First-principles data

r2SCAN meta-GGA run on MnFe₂Ni₃ (space group Amm2, no. 38), (110)-oriented surface, 6.1 Å thick finished: work function = 4.02 eV
DFT (PBEsol) run on InTaO₄ (space group Cmmm, no. 65), (100)-oriented surface, 10.1 Å thick finished: work function = 6.52 eV
BLYP run on Cu₂GeSSe₂ (space group Imm2, no. 44), (100)-oriented surface, 11.7 Å thick finished: work function = 4.92 eV
DFT (PBEsol) run on half-Heusler VRuSb, (110)-oriented surface, 6.3 Å thick finished: work function = 4.45 eV
r2SCAN meta-GGA run on Co₂PtNi₂ (space group C2/m, no. 12), (001)-oriented surface, 4.0 Å thick finished: work function = 4.31 eV
mBEEF run on Hf₃Pd₂NiGaAl₂ (space group Amm2, no. 38), (010)-oriented surface, 6.1 Å thick finished: work function = 4.03 eV
HSE06 hybrid DFT run on La₄HfAs₅ (space group I4, no. 79), (100)-oriented surface, 14.1 Å thick finished: work function = 3.24 eV
DFT-LDA run on Ba₃Al₂GeSi (space group Imm2, no. 44), (100)-oriented surface, 10.7 Å thick finished: work function = 2.44 eV